## PtCoGe, (010) film, about 9 Å thick (on the ordered crystal's own axes), with Ir for the outermost Co
hybrid DFT (HSE06) results
density of states within about 0.2 eV of the Fermi level: 0.364 states/eV per atom

## Zr2PdAu (P4/mmm), neutral Au vacancy, 32-atom cell
DFT-PBEsol results
density of states within about 0.4 eV of the Fermi level: 1.001 states/eV per atom